[DFT-PBEsol] Sm6IrO12 [R-3, rhombohedral], in the La6IrO12 lattice: near-Fermi-level density of states (DOS, window half-width ≈ 0.4 eV) = 2.241 states/eV per atom, DOS spin polarization near E_F = 82.41 %, largest local magnetic moment (spin contribution) = 4.982 μ_B
[hybrid DFT (HSE06)] MgCdZn2Te4 [R3m, rhombohedral]: calculated energy band gap = 2.0 eV
[PET-MAD-S 1.6+D3(BJ) (machine-learned potential)] Al2BP2As [P3m1, trigonal], (10-10) biaxial strain, ε_∥ = -1.5%, ε_⊥ = 0: total energy per atom referenced to zero strain = 6.645 meV per atom, ⟨σ_∥⟩ (tension positive) = -3.990 GPa
[MACE-MPA-0 (machine-learned potential)] In2Ga3Ge [Pm] (remark: doubtful): frequency of the highest optical mode at Γ in the computed cell = 126.2 cm⁻¹
[DFT (r2SCAN)] molybdenum mononitride [P63/mmc, hexagonal], +1% uniaxial strain parallel to [0001]: lattice constant a = 2.839 angstrom, c-axis length = 11.51 angstrom, density = 9.097 g/cm^3, average nearest-neighbor distance ⟨d_NN⟩ = 2.161 angstrom, minimum first-shell distance around Mo = 2.140 angstrom, distance from molybdenum to the furthest atom in its first coordination sphere = 2.221 angstrom; vs measured: unstrained MoN (hexagonal): density = 9.18 g/cm³ (theoretical density)
[DFT (LDA)] GaPSSe3 [P1, triclinic]: calculated energy band gap = 1.1 eV
[HSE12] Pt5SiP [P4/mmm, tetragonal]: near-Fermi-level density of states (DOS, window half-width ≈ 0.2 eV) = 0.269 states/eV per atom
[DFT-PBEsol] SrInAlTe4 [P4/nbm, tetragonal] (remark: doubtful): direction-averaged optical dielectric constant = 9.315, directionally averaged long-wavelength refractive index = 3.052
[hybrid DFT (HSE06)] Tl3SO4F [P-43m]: lowest q = 0 optical phonon frequency ν_opt (minus sign if imaginary) = -65.58 cm⁻¹
[DFT (r2SCAN)] HfRuFeGe [F-43m]: frequency of the highest optical mode at Γ in the computed cell = 253.4 cm⁻¹
[DFT (r2SCAN)] LiAgTa2Se6 [R3] (remark: doubtful: two programs disagree under PBEsol): ε_s = 33
[r2SCAN+D3(BJ)] Te2Se [R3m, rhombohedral], (0001) biaxial strain, ε = -2.4%: total energy per atom referenced to zero strain = 9.453 meV per atom, ⟨σ_∥⟩ (tension positive) = -2.108 GPa
[hybrid DFT (HSE06)] Ga2NSb [Pmc21, orthorhombic], -2.4% uniaxial strain parallel to [100]: calculated energy band gap = 0.0 eV
[PBEsol+DMFT] FePt2Ni [C2/m]: largest screened d-shell local moment in the paramagnetic phase = 2.647 μ_B, largest instantaneous d-electron local moment = 2.857 μ_B
[DFT (LDA)] PbHg2MgTe4 [I-4, tetragonal]: mean atomic volume = 35 Å^3/atom
[mBJ] ordered AlAs0.5Sb0.5 [P3m1, trigonal], (10-10) biaxial strain, ε_∥ = -3.6%, ε_⊥ = 0: calculated energy band gap = 0.9 eV